With r²SCAN, we obtain for trigonal K2Ge(IO3)6 in P3, No. 143 a net spin moment of 0.00 μB/atom.
Calculations on alpha-Ga2O3 in R-3c with HSE06 yield a theoretical Eg of 4.62 eV. Measurements on Ga2O3 (R-3c) find a band gap of 5.1 eV (α, corundum).